RbMgP (P4/nmm) by HSE => net magnetization 0.00 Bohr magnetons per atom
La16VCu15Sb32 (I-42m, #121) by r2SCAN+rVV10 => net magnetization 0.00 Bohr magnetons per atom